Formula  Case  Method  Remark  log10 of the rate constant of the forward reaction in s⁻¹ at 200 °C  log10 of the rate constant of the forward reaction in s⁻¹ at 300 °C  log10 of the rate constant of the forward reaction in s⁻¹ at 400 °C  log10 of the reverse rate constant in s⁻¹ at 300 °C, per site at unit coverages
formation of 2 NH2* from N2H4* on Rh(111) at a precoverage of 2.0 CH2CHCH2 nm⁻²  1.01 nm² surface supercell  harmonic transition-state theory on optB88-vdW//rev-vdW-DF2  the same calculation in rev-vdW-DF2 missed its lab check on clean surfaces' barriers  9.7  10.1  10.5  -2.2